DFT results

The reaction MoF6 → MoF5* + F* at a full inhibitor layer of trimethoxy(propyl)silane (bound by Si(nPr)(OMe)3 + H* → SiC5H13O2* + CH4O; 2.8 per nm²) on amorphous SiO$_2$ with 4.1 OH/nm² (1.45 nm² cell) was studied in r²SCAN+rVV10 (remark: not checked against measurements; an inhibitor lifts off the surface, over an unknown barrier; an unconfirmed saddle; includes a rearrangement of the surface; one patch of a glass that a learned potential made; the slab has a lower form), where its apparent barrier (transition state vs. separated reactants) equals 1.02 eV and its ΔE‡ (from the adsorbed state) equals 1.35 eV.
Within optB88-vdW//r²SCAN+rVV10, the reaction AlMe2(OiPr) → AlMe(OiPr)* + Me* (AlMe2(OiPr) = isopropoxodimethylaluminium) at a full inhibitor layer of acetic acid (bound by AcOH → C2H3O2* + ½ H2; 7.6 per nm²) on clean Ru(0001) (1.57 nm² cell) (remark: not checked against measurements; from a constrained structure, not a true saddle) is found to have an apparent barrier (transition state vs. separated reactants) of 3.51 eV and a ΔE‡ (from the adsorbed state) of 4.55 eV.